Calculated properties

formula & space group & system & theory & remark & surface energy [J m-2] \\
\hline
Y6Al2N & Fm-3m & (111) surface, 21.9 Å film & SCAN+rVV10 & doubtful: it includes the strain energy of another functional's geometry & 1.20 \\
HfCuGe$_2$ (hafnium copper germanide) & P4/nmm & (101) face, thickness t = 6.9 Å & PET-OMat-S (machine-learned potential) & - & 1.40 \\